First-principles data

| Formula | System | Theory | Remark | Stable charge across the gap of Si0.5Ge0.5 [e] |
|---|---|---|---|---|
| V_O near the SiO₂/Si₀.₅Ge₀.₅(001) interface, Si₀.₅Ge₀.₅ strained to Si | layer: amorphous SiO₂, distance from interface 1: 0.4 Å, bonded atoms: 2 Si | TASK | one site in one model; shallow levels aren't counted | 0.00 |